[mBEEF] V8Rh (I4/mmm), Hf substituting for V (next to 8 V), 1 in 24 (remark: doubtful: it includes the strain energy of another functional's geometry): substitution energy = 0.89 eV
[PBEsol+SOC] cubic AlIr7 (Fm-3m), Sn-on-Al substitution, 1 in 4: substitution energy = 1.89 eV